Pca2_1 ZrO₂ (001) slab in vacuum (6 cation layers), polarized along c, with F⁻ and H⁺ adsorbed on the positive and negative surfaces respectively, each at a coverage of 1 per 27 Å² by r2SCAN on r2SCAN+rVV10 geometries (remark: not checked against measurements; rough, as the bare film leaves this phase) -> E_ads per charge pair put on the faces of the bare film by taking up HF (negative if favourable) -1.538 eV